Computed values

HSE06 on r2SCAN geometries run on low-density a-InGaZnO4 (ρ = 5.24 g/cm³), O atom (bonded to 3 Zn; 3.00 Å from the defect) at an O vacancy holding one H (charge -1; as H on metal; the missing O was bonded to 1 In and 2 Zn; nearest metals In at 1.7 Å, Zn at 1.8 Å, Zn at 1.9 Å, Zn at 2.5 Å and Zn at 3.2 Å) (remark: such values missed their lab check; a learned potential made the glass; metals trap two of the electrons, and in HSE06 such forms are almost never as stable as charge +1) finished: quadrupole coupling C_Q of ¹⁷O = 4.04 MHz
LAK on r2SCAN geometries run on amorphous phase of In-Ga-Zn-O with 3:1:1 cation stoichiometry, O atom (of a hydroxyl; neighbours Ga at 1.85 Å (which has 4 O), In at 2.10 Å (5 O); H at 0.997 Å; 1.0 Å from the defect) at interstitial H (charge -1; as a hydroxyl; nearest metals Ga at 2.5 Å, In at 2.7 Å, In at 3.0 Å, In at 3.0 Å and In at 3.3 Å) (remark: such values missed their lab check; a learned potential made the glass; it may ionize in a larger cell; metals trap two of the electrons, and in HSE06 such forms are almost never as stable as charge +1; includes a lasting rearrangement of the glass) finished: quadrupole coupling C_Q of ¹⁷O = 7.13 MHz, field-gradient asymmetry η = 0.59
LAK on r2SCAN geometries run on amorphous In-Ga-Zn oxide (In:Ga:Zn = 2:1:1), O atom (bonded to 2 In and 1 Ga; 3.47 Å from the defect) at an O vacancy holding one H (charge -1; as H on metal; the missing O was bonded to 2 In and 1 Ga; nearest metals Ga at 1.5 Å, In at 1.7 Å, In at 2.3 Å, Ga at 3.8 Å and In at 3.9 Å) (remark: such values missed their lab check; a learned potential made the glass; metals trap two of the electrons, and in HSE06 such forms are almost never as stable as charge +1) finished: quadrupole coupling C_Q of ¹⁷O = 4.96 MHz
LAK on r2SCAN geometries run on amorphous phase of In-Ga-Zn-O with 4:2:3 cation stoichiometry, O atom (bonded to 1 Ga and 2 Zn at 1.89 to 1.97 Å), non-defective cell, melt-quench realization 3 (remark: such values missed their lab check; a learned potential made the glass; the sign means little, as η is near 1) finished: quadrupole coupling C_Q of ¹⁷O = 2.91 MHz
r2SCAN run on a-In-Ga-O (cation ratio In:Ga = 1:1), O atom (bonded to 3 In and 1 Ga at 2.05 to 2.23 Å), non-defective cell, melt-quench realization 1 (remark: such values missed their lab check; a learned potential made the glass) finished: quadrupole coupling C_Q of ¹⁷O = 1.45 MHz, field-gradient asymmetry η = 0.80